Calculated properties

Calculations on W on the Ta site in A15 AuTa3 (Pm-3n) (1 in 24) with HSE06 yield a substitutional energy of 0.57 eV.